Calculated properties

tetragonal (P42/nmc) ZrO2 with Y on 6.25% of the cation sites and compensating vacancies on 1.56% of the O sites, clamped to the polar phase's (001) plane at +1% biaxial strain, in its own lowest orientation, one quasi-random Zr30Y2O63 cell | r2SCAN+rVV10 | volume per cation site: 34.67 Å³ | mean in-plane stress (positive if tensile): 5.6 GPa
NaCl-type AlN with Nd substituting 8.33% of the cations, no applied stress, one SQS realization with cell contents Al44Nd4N48 | r2SCAN+rVV10 | volume per cation site: 18.42 Å³